First-principles data

| Crystal | System | Functional | Remark | Thermochemical threshold at 0 K [eV] |
|---|---|---|---|---|
| the gas-phase dissociative electron attachment e⁻ + TMDSO → CH3SiHOSiH(CH3)2⁻ + CH3 | parent molecule: 1,1,3,3-tetramethyldisiloxane | ωB97M-V//ωB97X-D3(BJ) | not checked against measurements | 2.79 |
| gas-phase dissociative ionization e⁻ + nBuNH2 → nBu + NH2⁺ + 2 e⁻ | parent molecule: butylamine | CCSD(T)//ωB97X-D3(BJ) | - | 14.71 |
| Ni(OH) + F⁺ + 2e⁻ channel in the electron ionization of gas-phase NiF(OH) | - | PBE0-D3(BJ)//ωB97X-D3(BJ) | not checked against measurements | 22.49 |
| gas-phase electron-impact dissociative ionization Sb(OH) + e⁻ → Sb⁺ + OH + 2e⁻ | - | r2SCAN-D4//ωB97X-D3(BJ) | not checked against measurements; an atom's spin-orbit lowering may be too small | 11.91 |
| gas-phase dipolar dissociation e⁻ + ReCl → Re⁺ + Cl⁻ + e⁻ | - | ωB97M-V//ωB97X-D3(BJ) | not checked against measurements; unsure, as CCSD(T) disagrees; includes a large, rough spin-orbit shift; a ground state's spin is unsure | 7.76 |
| gas-phase dissociative ionization e⁻ + Pt(CO)2(NCMe) → Pt(CO)2 + MeCN⁺ + 2 e⁻ | NCMe: acetonitrile | PBE0-D3(BJ)//ωB97X-D3(BJ) | not checked against measurements | 12.23 |
| PtCl(CO)2⁺ formation from gas-phase PtCl2(CO)2 (e⁻ + PtCl2(CO)2 → PtCl(CO)2⁺ + Cl + 2e⁻) | - | PBE0-D3(BJ)//ωB97X-D3(BJ) | not checked against measurements | 11.78 |
| ion-pair production in the gas phase (e + SiH(NiPr2) → Si(NiPr2)⁺ + H⁻ + e) | - | ωB97M-V//ωB97X-D3(BJ) | not checked against measurements | 8.17 |
| GeI + H⁺ + 2e⁻ channel in the electron ionization of gas-phase GeHI | - | PBE0-D3(BJ)//ωB97X-D3(BJ) | not checked against measurements | 16.27 |
| gas-phase dissociative ionization e⁻ + AuMe → Au⁺ + CH3 + 2 e⁻ | - | r2SCAN-D4//ωB97X-D3(BJ) | not checked against measurements | 12.30 |
| dissociative electron attachment to gas-phase GeCl2(C2H4) producing GeCl2⁻ and C2H4 | - | B2GP-PLYP-D3(BJ)//ωB97X-D3(BJ) | not checked against measurements | -1.13 |
| reaction LaCl2(NCO)(g) + e⁻ → LaCl2(g) + NCO⁻(g) | - | ωB97M-V//ωB97X-D3(BJ) | not checked against measurements | 1.82 |
| gas-phase dissociative ionization e⁻ + Si(vinyl)Cl → Si(vinyl)⁺ + Cl + 2 e⁻ | - | CCSD(T)//ωB97X-D3(BJ) | not checked against measurements | 11.30 |
| gas-phase dissociative ionization e⁻ + ZnEt(NiPr2) → Zn(NiPr2) + C2H5⁺ + 2 e⁻ | - | r2SCAN-D4//ωB97X-D3(BJ) | not checked against measurements | 11.06 |
| gas-phase ion-pair formation e⁻ + MoMeF → MoMe⁺ + F⁻ + e⁻ | - | PBE0-D3(BJ)//ωB97X-D3(BJ) | not checked against measurements | 9.16 |
| gas-phase electron-impact dissociative ionization Ru(OAc) + e⁻ → Ru⁺ + OAc + 2e⁻ | - | B2GP-PLYP-D3(BJ)//ωB97X-D3(BJ) | not checked against measurements; an atom's spin-orbit lowering may be too small | 10.77 |